First-principles data

Formula	Method	Remark	Result
one magnesium atom on an unsupported 1H-MoSe2 monolayer with a pair of selenium vacancies stacked directly above one another in the two faces	HSE06+rVV10 on r²SCAN+rVV10 geometries	not checked against measurements	barrier to pass through the sheet from where it lands 1.78 eV
one Rh atom on free-standing graphene with a six-atom hole (one ring) whose 6 rim atoms are replaced by O	RPBE on r²SCAN+rVV10 geometries	not checked against measurements	barrier to pass through the sheet from where it lands 1.63 eV
Ga (single atom) / free-standing 1L h-BN with divacancy	r²SCAN+rVV10	not checked against measurements; the atom falls into the opening, which then holds it; a hop in from further out wasn't calculated; leaving the opening costs more	barrier to pass through the sheet from where it lands 0.00 eV
single Mg atom on freestanding 1T-HfSe2 monolayer with one Se vacancy in the top Se layer	HSE06+rVV10 on r²SCAN+rVV10 geometries	not checked against measurements; may not be converged	barrier to pass through the sheet from where it lands (from above) 2.76 eV; barrier to pass through the sheet from where it lands (from below) 1.64 eV
isolated Pd atom on defective free-standing ML 1H-WSe2 (one V_Se, upper Se sublayer)	rev-vdW-DF2 on r²SCAN+rVV10 geometries	not checked against measurements	barrier to pass through the sheet from where it lands (from above) 5.10 eV; barrier to pass through the sheet from where it lands (from below) 2.73 eV
one In atom on freestanding single-layer h-BN with an isolated B monovacancy	RPBE on r²SCAN+rVV10 geometries	not checked against measurements; leaving the opening costs more	barrier to pass through the sheet from where it lands 1.46 eV
Sr (single atom) / free-standing pristine 1L 1T-PtSe2	r²SCAN+rVV10	not checked against measurements; may not be converged	barrier to pass through the sheet from where it lands 3.01 eV
single In atom on free-standing monolayer 1H-MoS2 with a V_MoS3 vacancy complex (one Mo and three neighbouring S, cut from the upper face)	r²SCAN+rVV10	not checked against measurements; leaving the opening costs more	barrier to pass through the sheet from where it lands (from above) 0.57 eV; barrier to pass through the sheet from where it lands (from below) 0.56 eV
one W atom on free-standing monolayer 1H-MoS2 with one S vacancy in the upper face, at 6% biaxial tension	RPBE on r²SCAN+rVV10 geometries	not checked against measurements	barrier to pass through the sheet from where it lands (from above) 1.25 eV; barrier to pass through the sheet from where it lands (from below) 1.25 eV
one Rh atom on free-standing pristine monolayer h-BN	r²SCAN+rVV10	not checked against measurements	barrier to pass through the sheet from where it lands 5.73 eV
one Na adatom on freestanding intact graphene with the in-plane lattice expanded by 6% biaxially	r²SCAN+rVV10	not checked against measurements	barrier to pass through the sheet from where it lands 10.86 eV
one Mn atom on suspended graphene with a C mono-vacancy under 4% tensile biaxial strain	RPBE on r²SCAN+rVV10 geometries	not checked against measurements; leaving the opening costs more	barrier to pass through the sheet from where it lands 1.50 eV
individual W atom on a substrate-free, vacancy-free h-BN single layer	HSE06+rVV10 on r²SCAN+rVV10 geometries	not checked against measurements; assumes that the spin changes freely	barrier to pass through the sheet from where it lands 4.70 eV
isolated P atom on suspended monolayer h-BN with one B monovacancy	r²SCAN+rVV10	r2SCAN+rVV10 missed the one such barrier measured; only between two bound sites, not for getting free; leaving the opening costs more	barrier to pass through the sheet from where it lands 4.25 eV
one Ru atom on free-standing pristine monolayer 1H-MoTe2	HSE06+rVV10 on r²SCAN+rVV10 geometries	not checked against measurements; a trap on the path costs more to leave	barrier to pass through the sheet from where it lands 0.83 eV
free-standing monolayer h-BN with a four-atom hole (one N and its three neighbours) whose 6 rim atoms are O-substituted, plus one adsorbed Nb atom	RPBE on r²SCAN+rVV10 geometries	not checked against measurements; the top is a crossing of two electronic states; assumes that the spin changes freely	barrier to pass through the sheet from where it lands 0.68 eV
one V atom on suspended single-layer 1H-MoS2 with one O substituting for S on the upper side	rev-vdW-DF2 on r²SCAN+rVV10 geometries	not checked against measurements; assumes that the spin changes freely	barrier to pass through the sheet from where it lands (from above) 2.17 eV; barrier to pass through the sheet from where it lands (from below) 1.91 eV
one Cs atom on free-standing graphene with a single C vacancy	r²SCAN+rVV10	not checked against measurements	barrier to pass through the sheet from where it lands 10.75 eV
single Mo atom on freestanding graphene with a divacancy reconstructed into three pentagons and three heptagons	r²SCAN+rVV10	not checked against measurements; the saddle is unconfirmed	barrier to pass through the sheet from where it lands 3.28 eV
single Cu atom on freestanding 1H-MoS2 monolayer with two adjacent S column vacancies (four S atoms missing)	rev-vdW-DF2 on r²SCAN+rVV10 geometries	not checked against measurements; leaving the opening costs more	barrier to pass through the sheet from where it lands 1.72 eV
single Zn atom on free-standing monolayer 1H-MoS2 with a V_MoS3 vacancy complex (one Mo and three neighbouring S, cut from the upper face)	r²SCAN+rVV10	not checked against measurements; the atom falls into the opening, which then holds it; a hop in from further out wasn't calculated; leaving the opening costs more	barrier to pass through the sheet from where it lands (from above) 0.00 eV; barrier to pass through the sheet from where it lands (from below) 0.00 eV
isolated Ir atom on defective free-standing ML 1H-MoS2 (one V_S, upper S sublayer)	rev-vdW-DF2 on r²SCAN+rVV10 geometries	not checked against measurements	barrier to pass through the sheet from where it lands (from above) 4.23 eV; barrier to pass through the sheet from where it lands (from below) 2.14 eV
Ir adatom on a free-standing 1T-SnS2 monolayer with a nearest-neighbour S divacancy across the layer, one vacancy in the top and one in the bottom face	RPBE on r²SCAN+rVV10 geometries	not checked against measurements	barrier to pass through the sheet from where it lands 2.20 eV
single In atom on freestanding 1H-MoSe2 monolayer with two adjacent Se column vacancies (four Se atoms missing)	r²SCAN+rVV10	not checked against measurements; leaving the opening costs more	barrier to pass through the sheet from where it lands 0.62 eV
one Co atom on free-standing graphene with a six-atom hole (one ring) whose 6 rim atoms are replaced by N	r²SCAN+rVV10	not checked against measurements; the atom falls into the opening, which then holds it; leaving the opening costs more	barrier to pass through the sheet from where it lands 0.00 eV
single Ca atom on free-standing graphene with a C monovacancy	HSE06+rVV10 on r²SCAN+rVV10 geometries	not checked against measurements	barrier to pass through the sheet from where it lands 6.31 eV
Sr adatom on free-standing graphene with a divacancy having 4 edge C atoms substituted by N	HSE06+rVV10 on r²SCAN+rVV10 geometries	not checked against measurements; leaving the opening costs more	barrier to pass through the sheet from where it lands 3.81 eV
one potassium atom on an unsupported 1H-MoTe2 monolayer with a pair of tellurium vacancies stacked directly above one another in the two faces	HSE06+rVV10 on r²SCAN+rVV10 geometries	not checked against measurements; the highest hop lies on one face, not in the crossing	barrier to pass through the sheet from where it lands 2.36 eV
one Y atom on free-standing monolayer h-BN with a four-atom hole (one N and its three neighbours)	HSE06+rVV10 on r²SCAN+rVV10 geometries	not checked against measurements; leaving the opening costs more; this method shows no barrier at that structure	barrier to pass through the sheet from where it lands -0.01 eV
single Au atom on freestanding 1T-TiS2 monolayer with one S vacancy in the top S layer	rev-vdW-DF2 on r²SCAN+rVV10 geometries	not checked against measurements	barrier to pass through the sheet from where it lands (from above) 2.57 eV; barrier to pass through the sheet from where it lands (from below) 0.83 eV
one Au atom on free-standing pristine monolayer 1T-ZrS2	r²SCAN+rVV10	not checked against measurements	barrier to pass through the sheet from where it lands 2.18 eV
one Ru atom on free-standing monolayer 1H-WS2 with O in place of one S of the upper face	r²SCAN+rVV10	not checked against measurements; assumes that the spin changes freely	barrier to pass through the sheet from where it lands (from above) 3.47 eV; barrier to pass through the sheet from where it lands (from below) 3.83 eV